Simulation summary

When perovskite SrTiO$_{3}$ with 2 Y substituting for Sr and 1 Sr vacancy per 4 formula units (lowest arrangement found, stress-free, space group Pm) is calculated with DFT (PBEsol) (remark: not checked against measurements), the lowest Γ-point optical phonon frequency (19-atom cell, no LO-TO splitting) is 102 cm⁻¹ and the frequency of the highest zone-center optical mode (19 atoms per cell, no LO/TO splitting) is 810 cm⁻¹. When a substrate-free layer, 1.12 nm thick, parallel to the (111) plane of ruthenium monoaluminide (Pm$\bar{3}$m, #221) (13 atomic layers, both faces Al-terminated) is calculated with PBEsol on rescaled r2SCAN geometries, the DOS at E$_{F}$ is 1.09 states/(eV atom). When the O-site N dopant in low-density a-InGaZnO$_{4}$ (5.53 g/cc) (at an O site originally bonded to Ga at 1.85 Å, Zn at 1.87 Å, Zn at 1.97 Å) is calculated with HSE06 hybrid DFT (remark: a learned potential made the glass; not checked against measurements, and a related check on crystals missed; one site in one model), the reaction energy for filling the oxygen vacancy with ½N$_{2}$ (charge state 0 → -1, Fermi level at the CBM, negative if favorable) is 1.01 eV and the reaction energy for filling the oxygen vacancy with ½N$_{2}$ (charge state +2 → -1, Fermi level at the CBM, negative if favorable) is 1.47 eV. We ran r2SCAN meta-GGA on an O atom (bonded to 4 In; to 3 In without the defect; 3.09 Å from the defect) at interstitial H (charge +1; as a hydroxyl; nearest metals In at 2.6 Å, In at 2.6 Å, In at 2.7 Å, In at 3.2 Å and In at 3.5 Å) in amorphous oxide with a metal composition of In:Ga:Zn = 4:1:1 (remark: such values missed their lab check; a learned potential made the glass; the structure isn't a minimum in HSE06) and found that its ¹⁷O quadrupolar coupling constant C_Q is 3.03 MHz and its EFG asymmetry parameter η is 0.72. When the Mo$_{i}$ defect in monoclinic hafnium(IV) oxide (P2$_{1}$/c, #14) (charge +2, spin 1, about Ci symmetry, nucleus: O with 1 Mo at 2.08 Å and 3 Hf at 2.10 to 2.22 Å, 2.08 Å from the atom with the most spin, mean of 2 alike) is calculated with PBEsol on HSE06 geometries (remark: the ground state is unsure), the ¹⁷O isotropic hyperfine coupling constant is -0.17 MHz, the anisotropic part b of the ¹⁷O hyperfine interaction (A∥ = a$_{iso}$ + 2b) is -3.62 MHz, the C$_{Q}$(¹⁷O) is -1.77 MHz and the N↑ − N↓ in the atom's Voronoi cell is 0.070 electrons. When interstitial F in amorphous In-Ga-Zn oxide (In:Ga:Zn = 1:3:6) (at a site where it rests at charge -1 as a fluoride ion, with F bonded to Zn at 2.06 Å, Zn at 2.10 Å, Zn at 2.23 Å, Fermi level at the conduction band minimum, against ½F2) is calculated with HISS (remark: a learned potential made the glass; not checked against measurements; one site in one model), the formation energy in charge state -1 is -4.26 eV. We ran HSE06 hybrid DFT on phosphorus atom replacing selenium in a free-standing 1T-SnSe$_{2}$ monolayer (remark: one charge is never the lowest in HSE06 (negative U); such values missed their lab check) and found that its E(-/0) - E$_{VBM}$ is 0.83 eV, its E$_{CBM}$ - E(-/0) is 0.70 eV and its ε(0/-1) vs. vacuum is -5.75 eV. When the etch step (*O)2(*SiH)SiF + HF(g) → (*O)(*SiH)SiF2 + *OH (HF breaking the Si-O back bond; O inserted in two of its back bonds) on H-Si(100) surface (2×1, 1 H on each dimer atom) (1.18 nm² cell) is calculated with rev-vdW-DF2//r2SCAN+rVV10 (remark: not checked against measurements), the reactant adsorption energy (negative if bound) is -0.38 eV and the E$_{rxn}$ (product minus isolated reactants) is -0.58 eV. When the step along [1-11] on the (110) surface of MoSi2 (C11b structure, unreconstructed, one layer high, from the vicinal (4 3 -1) surface with terraces 13.7 Å wide, third lowest-energy edge termination in PBEsol at midway chemical potentials, whose least coordinated atom is Mo with 5 neighbours, with 1 fewer Si atom per period than the crystal and its terraces would have) is calculated with DFT (PBEsol) (remark: the same calculation in r2SCAN+rVV10 missed its lab check), the ledge energy per edge period with μ at the mean of its pure-element bounds is 1648 meV, the formation energy per unit length of step edge (chemical potentials centered between the pure-element bounds) is 365.0 meV/Å, the E$_{step}$ per period (Mo-rich, μ_Mo = μ of pure Mo) is 1196 meV and the E$_{step}$ per period (Si-rich, μ_Si = μ of pure Si) is 2101 meV. When Zn and Si co-doped wurtzite AlN (12.5% and 12.5% of cation sites, respectively) (stress-free, one quasi-random Al36Zn6Si6N48 cell, uniform polarization reversal through the layered hexagonal structure) is calculated with HSE06 on r2SCAN+rVV10 geometries (remark: not checked against measurements), the polarization reversal barrier is 284.1 meV per formula unit. When the elementary step CCCCC* + * → CCC* + C2* on Si-terminated CoSi$_{2}$(111) is calculated with rev-vdW-DF2 (remark: the surface itself rearranges), the stretched C–C distance of the dissociating bond in the transition state is 2.21 Å, the magnitude of the TS imaginary frequency with the slab atoms held fixed is 281 cm⁻¹, the q$_{Bader}$(ads) at the TS is -4.30 e and the change in forward activation energy on including zero-point energy is -0.05 eV. We ran transition-state theory on optB88-vdW//r2SCAN+rVV10 on the reaction Hf(NMe2)4 → C8H23HfN4* + H* (by C-H scission; Hf(NMe2)4 = tetrakis(dimethylamido)hafnium) at a full inhibitor layer of methoxytrimethylsilane (bound by SiMe3(OMe) → SiC4H11O* + ½ H2; 2.5 per nm²), less one molecule per cell, on bare (0001) face of ruthenium (1.57 nm² cell, gas at 10 Pa) (remark: not checked against measurements; a higher saddle may lie on the way; an unconfirmed saddle; no path to this product was searched; the inhibitors move aside, over an unknown barrier; with estimated vibrations) and found that its log10(k_−1/s⁻¹) for the reverse step at 250 °C is 4.9. When an interstitial Na impurity in carbon-doped silicon oxide (SiCOH) with 2 CH3 per 3 Si (charge +1, Fermi level at mid-gap, mean over cells' lowest sites) is calculated with r2SCAN+rVV10 on r2SCAN geometries (remark: not checked against measurements; the glass is a bond-switching model), the formation energy with μ_Na = E(bulk Na) is -1.53 eV and the insertion energy relative to an isolated Na atom is -2.66 eV. We ran r2SCAN+rVV10 on the reaction Si-O + H2O → Si-OH + H-O of one molecule with one Si-O bond in amorphous SiO$_{2}$ network averaging 1/6 OH group per Si atom (model stoichiometry Si$_{36}$O$_{75}$H$_{6}$) (at one 1.63 Å bond picked for a low transition state, with the attacked Si bonded to 4 O, and the leaving O to 2 Si at an angle of 138° to the bond) (remark: not checked against measurements; the glass is a bond-switching model) and found that its energy of the unreacted molecule adjacent to the bond vs. the isolated molecule and guest-free glass is -0.43 eV. When the reaction Mo(PhEt)2 → C16H19Mo* + H* (by C-H scission; Mo(PhEt)2 = bis(ethylbenzene)molybdenum) on bare (110) face of molybdenum (1.12 nm² cell) is calculated with optB88-vdW//r2SCAN+rVV10 (remark: r2SCAN+rVV10 missed its lab check on barriers; a lower path may exist; a structure isn't fully relaxed; crowded by its periodic images), the apparent barrier (transition state vs. separated reactants) is -2.86 eV. We ran r2SCAN meta-GGA on an O atom (bonded to 2 Ga and 2 Zn; 3.44 Å from the defect) at an O vacancy holding one H (charge -1; as H on metal; the missing O was bonded to 3 Ga; nearest metals Ga at 1.3 Å, Ga at 2.0 Å, Ga at 2.4 Å, Ga at 3.0 Å and Ga at 3.5 Å) in amorphous Ga-Zn mixed oxide with a molar Ga-to-Zn ratio of 5:1 (remark: such values missed their lab check; a learned potential made the glass; metals trap two of the electrons, and in HSE06 such forms are almost never as stable as charge +1) and found that its ¹⁷O quadrupolar coupling constant C_Q is -3.53 MHz and its EFG asymmetry parameter η is 0.60. When O vacancy near the amorphous Al$_{2}$O$_{3}$/amorphous In$_{3}$GaZn$_{2}$O$_{8}$ interface (4.2 Å into the amorphous In3GaZn2O8 from interface 2, at a site bonded to 3 In) is calculated with HISS (remark: one site in one model; shallow levels aren't counted; the defect moves or rebonds away from this site; a lower structure may be missing), the thermodynamically stable charge state for all Fermi levels in the gap of amorphous In$_{3}$GaZn$_{2}$O$_{8}$ is 2 e. We ran HSE06 on r2SCAN geometries on an O atom (bonded to 1 In and 3 Zn; 2.93 Å from the defect) at an O vacancy (charge 0; the missing O was bonded to 2 In and 2 Zn; nearest metals In at 1.8 Å, In at 2.2 Å, Zn at 2.4 Å, Zn at 3.0 Å and Zn at 3.4 Å) in amorphous oxide with a metal composition of In:Ga:Zn = 1:1:4 (remark: such values missed their lab check; a learned potential made the glass; it may ionize in a larger cell) and found that its ¹⁷O quadrupolar coupling constant C_Q is 2.12 MHz. We ran PBEsol ΔSCF on r2SCAN geometries on O$_{N}$–H$_{i}$ in c-boron nitride (charge 0, atom: N with 4 B at 1.53 to 1.59 Å, 1.9 Å from the defect) (remark: such values missed their lab check) and found that its N 1s core-electron binding energy shift (ΔCEBE) relative to the pristine lattice is -0.19 eV. We ran ωB97M-V//ωB97X-D3(BJ) on gaseous BMe2(NH3) (name: amminedimethylboron) (remark: not checked against measurements; the ion is at best metastable) and found that its anion VDE (anion is a weakly bound complex of fragments) is 0.64 eV. When Mo(CO)6 adsorbed on a full inhibitor layer of bis(dimethylamino)dimethylsilane (bound by SiMe2(NMe2)2 + H* → SiC4H12N* + C2H7N; 2.1 per nm²) on OH-terminated amorphous SiO$_{2}$ (4.1 OH nm⁻²) (1.45 nm² cell) is calculated with rev-vdW-DF2//r2SCAN+rVV10 (remark: not checked against measurements; one patch of a glass that a learned potential made; the slab has a lower form), the adsorption energy of the intact molecule, negative when bound is -0.45 eV. We ran harmonic transition-state theory on rev-vdW-DF2 on dissociation of adsorbed CH$_{3}$CH$_{2}$CH$_{2}$ into CH$_{3}$CH$_{2}$CH* and H* on Al-terminated θ-CuAl$_{2}$(001) (remark: this method missed its lab check on barriers) and found that its log10(k$_{1}$/s⁻¹), forward step, T = 200 °C is -1.2, its log10(k$_{1}$/s⁻¹), forward step, T = 300 °C is 1.2, its log10(k$_{1}$/s⁻¹), forward step, T = 400 °C is 3.0 and its log10 k$_{b}$ (s⁻¹ per site, unit coverages) at 300 °C is 0.8. We ran HSE06 on r2SCAN geometries on an H atom (neighbours Zn at 1.74 Å (which has 3 O), Zn at 1.85 Å (4 O), In at 2.04 Å (4 O); nearest O at 2.58 and 2.65 Å) at an O vacancy holding one H (charge 0; as H on metal; the missing O was bonded to 1 In and 2 Zn; nearest metals Zn at 1.8 Å, Zn at 2.0 Å, In at 2.1 Å, In at 3.2 Å and Zn at 3.3 Å) in amorphous In-Zn mixed oxide with a molar In-to-Zn ratio of 1:2 (remark: a learned potential made the glass; it may ionize in a larger cell; this form is never the stable one in HSE06) and found that its s-orbital spin population in the atom's PAW sphere is 0.003 electrons. When SiO* on Rh(211) is calculated with detailed balance with unit sticking on RPBE//rev-vdW-DF2 (remark: the same calculation in rev-vdW-DF2 missed its lab check on binding energies), the log10 k$_{des}$(200 °C) in s⁻¹ is -17.6, the log10 k$_{des}$(300 °C) in s⁻¹ is -11.6 and the log10 k$_{des}$(400 °C) in s⁻¹ is -7.5.